| Formula | Space group | Case | Functional | Remark | Result |
|---|---|---|---|---|---|
| AuCuF₆ | R3̄, no. 148 | Cd at the Au position, 1 in 4 | DFT-r2SCAN | - | cell length a 5.174 angstrom |
| HfAsO₄F | C2/m, no. 12 | neutral As monovacancy, 28-atom cell | WC | - | net μ_spin per cell 1 Bohr magnetons; maximum spin magnetic moment on a single atom 0.804 Bohr magnetons |
| La₂Rh₂Ga | Cmce, no. 64 | - | DFT-HSE06 | - | theoretical energy gap 0.00 eV |
| LaMnAl11 | P-1 | Ni substituting for Al (next to 10 Al), 1 in 22 | r2SCAN+rVV10 | - | energy of substitution -1.59 eV |
| TaMoSe4 | Pm | - | rVV10 | - | average volume per atom 21.9 Å3/atom |
| Li₄UO₅ | I4/m, no. 87 | - | DFT-PBEsol | - | theoretical lowest direct band-gap energy E_dir 2.161 eV |
| GaAl₃P₃Bi | R3m, no. 160 | - | r2SCAN+D3(BJ) | - | average volume per atom 22.7 Å3/atom |
| RaIn₂P₂ | P6₃/mmc, no. 194 | Ga at the In position, 1 in 12 | DFT-HSE06 | - | theoretical widest band gap in the vicinity of the Fermi level 0.439 eV; theoretical energy separation between the highest filled and lowest empty states 0.439 eV |
| (100) LaRuNiAs₂ surface | P4/nmm, no. 129 | 4.2 Å film | DFT-r2SCAN | - | surface energy per unit area 1.19 J/m² |
| Nb₂MoCN₂ | P3m1, no. 156 | neutral antisite N on the C sublattice, 24-atom cell, from the pure elements | TM | doubtful: it includes the strain energy of another functional's geometry | E_form -1.05 eV |
| Y₃NiIn₃Si₂ | P31m, no. 157 | neutral antisite Ni on the In sublattice, 27-atom cell | DFT (LDA) | - | density of electronic states g(E) within roughly 0.4 eV on either side of the Fermi level 0.472 states/eV per atom |
| MgHg3SeTe3 | R3m | (11-20) surface, 9.1 Å film | HISS | - | ionisation energy 5.92 eV |
| TiTaNiAu | P4mm | (110) surface, 9.0 Å film | DFT (LDA) | doubtful: it includes the strain energy of another functional's geometry | surface energy per unit area 2.25 J/m² |
| In₄N₃As | P3m1, no. 156 | neutral N monovacancy (site 2 of 3), 32-atom cell, from the pure elements | DFT (LDA) | doubtful: it includes the strain energy of another functional's geometry | E_form 1.75 eV |
| (010) Ti₂VN₃ surface | P2₁/m, no. 11 | 5.9 Å film | optB88-vdW | - | E_vac − E_F 3.50 eV |
| platinum ditelluride | Pa3̄, no. 205 | neutral Pt monovacancy, 24-atom cell, Pt-rich | PET-OMat-S (machine-learned potential) | - | E_form 0.55 eV |